First-principles data

| compound | symmetry | theory | calculated band gap [eV] | experiment |
|---|---|---|---|---|
| NaSbO3 | C2/c, No. 15 | DD-RSH-CAM with spin-orbit coupling | 6.82 | NaSbO3 (ilmenite, R-3): band gap 3.6 eV |